## CsAgCdTe₂ in I4̄m2
r2SCAN results
lattice constant a: 4.636 Å
lattice constant c: 16.00 Å

## Sr₂PdGa₃ in P6̄m2
r2SCAN results
lattice constant a: 4.327 Å
lattice constant c: 9.347 Å
density: 5.378 g/cm³
mean distance to the nearest neighbour: 2.792 Å
shortest distance between two atoms: 2.498 Å

## Hf₂CS in R3m, nitrogen atom occupying a sulfur lattice site, 6.25% N-doped
r2SCAN results
lattice constant a: 3.354 Å
lattice constant c: 18.11 Å
mean distance from the doped site to its 6 nearest neighbours: 2.521 Å
change in volume per atom: -0.958 %

## SrNi₄O₈ in R3̄m, platinum atom occupying a nickel lattice site (site 1 of 2), 1 out of 8
r2SCAN results
lattice constant a: 5.733 Å
lattice constant c: 17.78 Å
mean distance from the doped site to its 6 nearest neighbours: 1.985 Å
change in volume per atom: 2.049 %

## RbAuHgS2 in P-1, Se substituting for S, 1 in 12
PBEsol results
lattice constant a: 5.763 Å
lattice constant b: 6.908 Å
lattice constant c: 7.259 Å
mean distance from the doped site to its nearest neighbour: 2.407 Å
change in volume per atom: 0.787 %

## HfPt₂Ni in P4/mmm
r2SCAN results
lattice constant a: 3.937 Å
lattice constant c: 3.879 Å

## Ti₂CrIr in P4/mmm
r2SCAN results
lattice constant a: 3.031 Å
lattice constant c: 6.172 Å
density: 9.957 g/cm³
mean distance to the nearest neighbour: 2.620 Å
mean distance from Ti to its 14 nearest neighbours: 2.816 Å

## K2SO3 in P-3m1
r2SCAN results
lattice constant a: 5.941 Å
lattice constant c: 6.964 Å
experiment: a = 5.915, c = 6.968 Å

## Y₆CuSe₃S₂ in C2/m
r2SCAN results
lattice constant a: 6.950 Å
lattice constant b: 12.02 Å
lattice constant c: 7.010 Å

## KLaGeS₄ in P2₁
r2SCAN results
lattice constant a: 6.720 Å
lattice constant b: 6.781 Å
lattice constant c: 8.723 Å

## HfNb₂WN₂ in P4mm, sulfur atom occupying a nitrogen lattice site (next to 4 Hf, 1 Nb and 1 W), 1 out of 8
r2SCAN results
lattice constant a: 3.200 Å
lattice constant c: 8.067 Å
mean distance from the doped site to its 6 nearest neighbours: 2.422 Å
change in volume per atom: 3.281 %

## arsenic(III) selenide in C2/m, manganese atom occupying an arsenic lattice site (6-fold site), 1 out of 12
r2SCAN+rVV10 results
lattice constant a: 13.56 Å
lattice constant b: 3.738 Å
lattice constant c: 9.454 Å
mean distance from the doped site to its 6 nearest neighbours: 2.594 Å
change in volume per atom: -1.439 %

## PtPd₃P in C2/m
r2SCAN results
lattice constant a: 7.823 Å
lattice constant b: 7.843 Å
lattice constant c: 5.298 Å

## yttrium indium oxide in P6₃cm, lead atom occupying an indium lattice site, 1 out of 6
r2SCAN results
lattice constant a: 6.325 Å
lattice constant c: 12.36 Å
mean distance from the doped site to its 5 nearest neighbours: 2.246 Å
change in volume per atom: 1.866 %

## Pt₆AuCu₅ in Immm
r2SCAN results
lattice constant a: 3.906 Å
lattice constant b: 7.360 Å
lattice constant c: 11.68 Å
density: 16.67 g/cm³
mean distance to the nearest neighbour: 2.625 Å
shortest distance between two atoms: 2.586 Å

## AgCoTe2 in R-3m
r2SCAN results
lattice constant a: 3.801 Å
lattice constant c: 23.87 Å
density: 7.038 g/cm³
mean distance to the nearest neighbour: 2.584 Å
mean distance from Co to its 6 nearest neighbours: 2.554 Å

## ordered Hf₀.₈₇₅Ti₀.₁₂₅C in C2/m, scandium atom occupying a hafnium lattice site (site 4 of 4), 14.3% Sc-doped
r2SCAN results
lattice constant a: 11.29 Å
lattice constant b: 6.517 Å
lattice constant c: 5.637 Å
mean distance from the doped site to its 6 nearest neighbours: 2.323 Å
change in volume per atom: -0.004 %

## zinc-blende CdTe in F-43m, Sr substituting for Cd, 1 in 16
PBEsol results
lattice constant a: 6.542 Å
mean distance from the doped site to its 4 nearest neighbours: 3.132 Å
change in volume per atom: 2.484 %

## PuIr₂ in Fd3̄m, zirconium atom occupying a plutonium lattice site, 1 out of 8
PBEsol results
lattice constant a: 7.462 Å
mean distance from the doped site to its 16 nearest neighbours: 3.114 Å
change in volume per atom: -0.661 %

## D022 niobium trialuminide, cadmium atom occupying an aluminum lattice site (site 2 of 2), 1 out of 27
r2SCAN results
lattice constant a: 3.839 Å
lattice constant c: 8.641 Å
mean distance from the doped site to its 12 nearest neighbours: 2.858 Å
change in volume per atom: 0.992 %

## CuAlSTe in Cc, bismuth atom occupying a tellurium lattice site, 1 out of 8
r2SCAN results
lattice constant a: 8.030 Å
lattice constant b: 8.030 Å
lattice constant c: 6.812 Å
mean distance from the doped site to its 4 nearest neighbours: 2.672 Å
change in volume per atom: 0.685 %

## PdCuTe4 in P2/m
r2SCAN results
lattice constant a: 5.282 Å
lattice constant b: 4.006 Å
lattice constant c: 7.133 Å

## SrCa₂Zn₉ in C2/m
r2SCAN results
lattice constant a: 9.570 Å
lattice constant b: 5.514 Å
lattice constant c: 9.149 Å

## La₂Ni₂Sn in P4/mbm
r2SCAN results
lattice constant a: 7.587 Å
lattice constant c: 3.896 Å
density: 7.610 g/cm³
mean distance to the nearest neighbour: 2.784 Å
mean distance from La to its 6 nearest neighbours: 2.985 Å